1. CuZn2GaTe4 (#17), interstitial H: the study of a defect (r2SCAN, against HSE06's band edges) defect's formation energy in mid-gap, under the growth that favours it 1.93 eV